Calculated properties

Co5Ga3Sn2 (Cmcm) was studied in r2SCAN meta-GGA, where its net magnetic moment μ equals 0.00 μ_B/atom.